Calculated properties

| crystal | symmetry | functional | B<sub>0</sub> [GPa] |
|---|---|---|---|
| Ba<sub>2</sub>Mg<sub>2</sub>P<sub>2</sub>O | P6<sub>3</sub>/mmc | PET-OMat-S (machine-learned potential) | 53 |
| Nb-Ru-Ni-Al compound NbRuNiAl | P4mm | MACE-MPA-0 (machine-learned potential) | 193 |
| Ge<sub>7</sub>C | Pmm2 | PBEsol | 81 |
| MgHg<sub>2</sub>Se<sub>2</sub>Te | Cmc2<sub>1</sub> | PBEsol | 45 |
| Cu<sub>2</sub>GeSSe<sub>2</sub> | Cmc2<sub>1</sub> | PBEsol | 74 |
| Ta2ZrMoC4 | Pmmm | PET-OMat-S (machine-learned potential) | 291 |
| Pd-Cu-Au-Zn compound Pd<sub>6</sub>CuAu<sub>2</sub>Zn<sub>3</sub> | Cmmm | PBEsol | 177 |
| Gd-Rh-Zn compound Gd<sub>3</sub>RhZn<sub>2</sub> | P4/mmm | PBEsol | 75 |